Simulation summary

Calculations on an isolated slab with 8 metal-atom layers built from bulk P42/nmc HfO2 in the (100) orientation (3.6 × 3.6 × 5.2 Å cell setting, surface peroxide formed by adding 3 O per face per 37 Å² cell) with PBEsol on r2SCAN+rVV10 geometries (remark: not checked against measurements; it may have no barrier to the lower form; only metastable) yield a surface energy (mean of both faces, relative to the crystal and free O2 at 0 K) of 2.0 J m⁻², an E − E_ref (ref.: bulk monoclinic P21/c with isolated O2 at 0 K) of 716.6 meV per cation and a magnitude of the vacuum potential step across the slab of 0.37 eV. Calculations on an isolated slab with 5 metal-atom layers built from bulk P42/nmc Hf0.5Zr0.5O2 in the (101) orientation (Miller indices referred to a 3.6 × 3.6 × 5.2 Å cell, alternating Hf and Zr planes, 1 H2O adsorbed per 45 Å² cell on each surface) with one-shot HSE06 on r2SCAN+rVV10 orbitals and geometries (remark: the same calculation in r2SCAN+rVV10 missed its lab check) yield a surface energy (mean of both faces, relative to the crystal and free H2O at 0 K) of 0.6 J m⁻² and an integral adsorption energy per H2O, starting from the uncovered film (negative for exothermic uptake) of -1.614 eV. Calculations on a free-standing (112) film of 8 cation layers cut from tetragonal (P42/nmc) ZrO2 (indexed on a 3.6 × 3.6 × 5.2 Å cell, with 1 HF taken up on each face per 37 Å² cell) with PBEsol on r2SCAN+rVV10 geometries (remark: not checked against measurements; it may have no barrier to the lower form; only metastable) yield a surface energy (mean of both faces, relative to the crystal and free HF at 0 K) of 0.4 J m⁻², an E − E_ref (ref.: bulk monoclinic P21/c with isolated HF at 0 K) of 203.6 meV per cation and an integral adsorption energy per HF, starting from the uncovered film (negative for exothermic uptake) of -2.671 eV.